Calculated properties

Calculations on Ge₃Si₂C(112̄0) surface [P3m1] (film thickness 5.5 Å) with r2SCAN+rVV10 (remark: doubtful: it includes the strain energy of another functional's geometry) yield a surface energy per unit area of 0.77 J m-2. With SCAN+rVV10, we obtain for the (010) surface of Na2CrF4 [P21/c] (14.0 Å film) (remark: doubtful: it includes the strain energy of another functional's geometry) a surface energy per unit area of 0.53 J m-2. With SevenNet-l3i5 (machine-learned potential), we obtain for the (010) surface of BaSr2FeO5 [Immm] (8.8 Å film) a surface energy per unit area of 1.27 J m-2. With HISS, we obtain for MoW₂Nb₂(110) surface [Fmm2] (film thickness 9.1 Å) (remark: doubtful: it includes the strain energy of another functional's geometry) a surface energy per unit area of 3.48 J m-2. Calculations on the (100) surface of Au2InSn [Pmmn] (4.2 Å film) with r2SCAN+SOC (remark: doubtful: it includes the strain energy of another functional's geometry) yield a surface energy per unit area of 0.66 J m-2. With SevenNet-0 (machine-learned potential), we obtain for the (100) surface of Ti3Co [Imm2] (4.3 Å film) (remark: doubtful) a surface energy per unit area of 2.03 J m-2. Calculations on Zn₃PtBa(100) surface [I4mm] (film thickness 8.8 Å) with HSEsol+SOC (remark: doubtful: it includes the strain energy of another functional's geometry) yield a surface energy per unit area of 0.57 J m-2. With HISS+SOC, we obtain for Sn₂NiAuBa(100) surface [P4/nmm] (film thickness 9.4 Å) (remark: doubtful: it includes the strain energy of another functional's geometry) a surface energy per unit area of 0.79 J m-2. Calculations on the (112̄0) surface plane of elemental ruthenium (Ru) [R3̄m] (film thickness 5.4 Å) with AM05 (remark: doubtful: it includes the strain energy of another functional's geometry) yield a surface energy per unit area of 3.67 J m-2. Calculations on Ga₂RuMg(010) surface [P2₁/c] (film thickness 3.7 Å) with BEEF-vdW (remark: doubtful: it includes the strain energy of another functional's geometry) yield a surface energy per unit area of 1.24 J m-2. Calculations on Ga₂PdRu(110) surface [P4/mmm] (film thickness 8.6 Å) with r2SCAN+SOC yield a surface energy per unit area of 1.41 J m-2. With r2SCAN, we obtain for Pt₂LaMg₂(100) surface [I4/mmm] (film thickness 6.1 Å) a surface energy per unit area of 1.14 J m-2. With LDA, we obtain for HgNaPS₄(100) surface [I4̄] (film thickness 12.7 Å) (remark: doubtful: it includes the strain energy of another functional's geometry) a surface energy per unit area of 0.15 J m-2. With HSE06, we obtain for ThLa₂CaN₄(100) surface [I4/mmm] (film thickness 7.7 Å) a surface energy per unit area of 0.74 J m-2. With PET-OMat-S (machine-learned potential), we obtain for Pb₆STe₅(101̄0) surface [P3̄m1] (film thickness 11.7 Å) a surface energy per unit area of 0.30 J m-2. Calculations on PtV₁₁(001) surface [Immm] (film thickness 6.2 Å) with PBEsol yield a surface energy per unit area of 3.20 J m-2. Calculations on NaCsPH(112̄0) surface [P3m1] (film thickness 10.2 Å) with r2SCAN yield a surface energy per unit area of 0.34 J m-2. With HSE12, we obtain for NiZrHf₂(110) surface [P4/mmm] (film thickness 6.7 Å) (remark: doubtful: it includes the strain energy of another functional's geometry) a surface energy per unit area of 1.72 J m-2. Calculations on Co₄Cr(110) surface [I4/m] (film thickness 7.7 Å) with MEAM (force field) yield a surface energy per unit area of 2.02 J m-2. With r2SCAN, we obtain for the (0001) surface of Sc3Zr [P63/mmc] (10.1 Å film) a surface energy per unit area of 1.45 J m-2. With r2SCAN, we obtain for SrBaPBr(112̄0) surface [R3m] (film thickness 4.5 Å) a surface energy per unit area of 0.56 J m-2. Calculations on the (10-10) surface of Nb [P63/mmc] (14.1 Å film) with vdW-DF3-opt1 (remark: doubtful: it includes the strain energy of another functional's geometry) yield a surface energy per unit area of 2.35 J m-2. Measurements on Nb (Im-3m) find a mean surface energy of 2.1 J/m² (high temperature, printed temperature unit doubtful). With BEEF-vdW, we obtain for the (001) surface of Ti2Sn [Cmcm] (11.1 Å film) (remark: doubtful: it includes the strain energy of another functional's geometry) a surface energy per unit area of 1.61 J m-2. With PBEsol, we obtain for ZnHgS₂(010) surface [Pmn2₁] (film thickness 8.0 Å) a surface energy per unit area of 0.28 J m-2. Calculations on Pd₅S₂(001) surface [C2/c] (film thickness 10.7 Å) with HSE06 (remark: doubtful: it includes the strain energy of another functional's geometry) yield a surface energy per unit area of 0.67 J m-2. Calculations on SnY₅S₄(110) surface [I4/m] (film thickness 12.5 Å) with r2SCAN+D3(BJ)-ATM yield a surface energy per unit area of 1.10 J m-2. With HSE06, we obtain for GaCsH₄(100) surface [Pnma] (film thickness 4.9 Å) (remark: doubtful: the cells may differ in a second way, such as a distortion that only some of them made, so their differences needn't come from the stated change) a surface energy per unit area of 0.09 J m-2. Calculations on BiAlS₂(112̄0) surface [R3̄m] (film thickness 8.7 Å) with mBEEF (remark: doubtful: it includes the strain energy of another functional's geometry) yield a surface energy per unit area of 0.48 J m-2. Calculations on Pd₂Mo(001) surface [Cmcm] (film thickness 11.1 Å) with HSE06 (remark: doubtful: it includes the strain energy of another functional's geometry) yield a surface energy per unit area of 1.84 J m-2. Calculations on PtTa₅(110) surface [C2/m] (film thickness 6.3 Å) with BEEF-vdW (remark: doubtful: it includes the strain energy of another functional's geometry) yield a surface energy per unit area of 2.81 J m-2. Calculations on CrHfSi(010) surface [Pnma] (film thickness 3.4 Å) with HSE06 (remark: doubtful: it includes the strain energy of another functional's geometry) yield a surface energy per unit area of 2.41 J m-2. With PBEsol, we obtain for Cd₂OS(110) surface [I4̄2d] (film thickness 3.9 Å) (remark: doubtful: this method may have relaxed the cell to another structure than the given one) a surface energy per unit area of 0.44 J m-2.